Cu3Ni5 (Cmmm) was studied in r²SCAN+rVV10, where its near-Fermi-level density of states (DOS, window half-width ≈ 0.2 eV) equals 0.854 states/eV per atom, its spin polarization around the Fermi energy equals -63.58 % and its maximum local spin moment equals 0.698 μ_B. Within HSE12s, Zr2S (P6_3/mmc) is found to have a computed E_gap of 0.00 eV. Within DFT (r2SCAN), Ti2N2O (P-3m1) is found to have a directionally averaged hole effective mass (harmonic mean) of 0.292 mₑ. Within DFT (r2SCAN), Zn4CdMg2O7 (R3m) (under uniaxial strain of -1.5% in the [0001] direction) is found to have a cell volume per atom of 12.4 Å³/atom. Within DFT-PBEsol, MoGd2O2 (I4/mmm) (under uniaxial strain of -1% in the [001] direction) is found to have a computed E_gap of 0.00 eV. Within r²SCAN+SOC, Ga7P2N4Sb (R3m) (remark: doubtful: it includes the strain energy of another functional's geometry) is found to have a formation energy per atom of -0.22 eV per atom. Within OFR2, PdTa (P4/mmm) is found to have a cell volume per atom of 15.8 Å³/atom. FeCoPb (P63/mmc) was studied in DFT-PBEsol, where its net spin moment equals 1.12 μ_B/atom.